First-principles data

Formula, Case, Functional, Remark, "Removal energy (at the easiest site found, with any ligands taken from the surface) [eV]"
"SrTiO3(001) (tetragonal, TiO2-terminated), starting from the bare surface, with 0.8 O per square nanometre exchanged for 2 F apiece", "removal of one surface atom as SrF2(g), cell area 1.21 nm²", RPBE//r²SCAN+rVV10, not checked against measurements; an upper bound, 3.35
"Cl-terminated Ge(100)-(2×1), one Cl per dimer atom, after substituting F for 6.3 Cl per nm²", "removal of one surface atom as GeF(g), cell area 1.28 nm²", r²SCAN+rVV10, not checked against measurements; an upper bound, 4.34